DFT results

Ni5Fe (010) in Cmmm, thickness t = 20.8 Å by LDA (remark: doubtful: it includes the strain energy of another functional's geometry) -> surface energy per unit area 3.16 J m⁻²
Si7C (100) in I-42m, thickness t = 10.3 Å by LDA (remark: doubtful: it includes the strain energy of another functional's geometry) -> surface energy per unit area 1.82 J m⁻²
AuCaSb (11-20) in P6_3mc, thickness t = 9.3 Å by AM05 -> surface energy per unit area 0.88 J m⁻²
ordered Zr0.5Ti0.5Ge0.5Si1.5 (100) in C2, thickness t = 6.5 Å by r²SCAN+rVV10 (remark: doubtful: it includes the strain energy of another functional's geometry) -> surface energy per unit area 1.86 J m⁻²
MoHfGe (001) in Pnma, thickness t = 12.4 Å by BEEF-vdW (remark: doubtful: it includes the strain energy of another functional's geometry) -> surface energy per unit area 2.19 J m⁻²
Al3Ru4Mo (100) in I4/mmm, thickness t = 6.4 Å by HSE06 (remark: doubtful: it includes the strain energy of another functional's geometry) -> surface energy per unit area 2.85 J m⁻²
ordered PbSe0.5Te0.5 (001) in I4_1/amd, thickness t = 9.4 Å by r2SCAN -> surface energy per unit area 0.27 J m⁻²
Au2Cu in P-62m, (10-10) surface, 13.0 Å film by EAM (force field) -> surface energy per unit area 1.33 J m⁻²
Sc6GeSe2S3 in C2/m, (010) surface, 5.6 Å film by r2SCAN -> surface energy per unit area 0.97 J m⁻²
vanadium(III) sulfide (V2S3) in R-3c, (11-20) slab, thickness t = 11.2 Å by HSE06 (remark: doubtful: it includes the strain energy of another functional's geometry) -> surface energy per unit area -1.38 J m⁻²
MnCo2Al in Fm-3m, (110) surface, 8.0 Å film by HSE06 (remark: doubtful: it includes the strain energy of another functional's geometry) -> surface energy per unit area 1.69 J m⁻²
Ag3Au2 (010) in Immm, thickness t = 8.2 Å by WC (remark: doubtful: it includes the strain energy of another functional's geometry) -> surface energy per unit area 1.14 J m⁻²